interstitial Si near the interface of SiO2 on Si(001) (model 3), 5.4 Å into the Si from interface 1, bonded to 4 Si at charge +2, bonded to 4 Si at charge -1 | TASK (remark: one site in one model; one charge is only metastable; the defect moves or rebonds away from this site; the same calculation in HSE06 missed its lab check) | E(0/-1) − EV, with EV of Si 1.09 eV
the reaction Al(N(CH3)2)F2* → AlF2* + N(CH3)2* on Al-terminated Ni2Al3(10-11) | harmonic transition-state theory on optB88-vdW//rev-vdW-DF2 (remark: the same calculation in rev-vdW-DF2 missed its lab check on barriers; the barrier may be far too high, as the path may not begin at the reactant's lowest pose) | log10 of the forward rate coefficient in s⁻¹ at 200 °C 1.6 | log10 of the forward rate coefficient in s⁻¹ at 300 °C 3.6 | log10 of the forward rate coefficient in s⁻¹ at 400 °C 5.0 | base-10 logarithm of the per-site reverse rate constant in s⁻¹ at 300 °C and unit coverages 6.9 | log10 of the fraction of gas-phase collisions with the surface that lead to reaction at 300 °C 0.0